Formula	Space group	Theory	Average DOS within approximately ±0.4 eV of the Fermi level [states/eV per atom]
SrLiIn2Sn	I4mm	WC	0.229
Sc3TiPt2	P4/mmm	PBEsol	0.967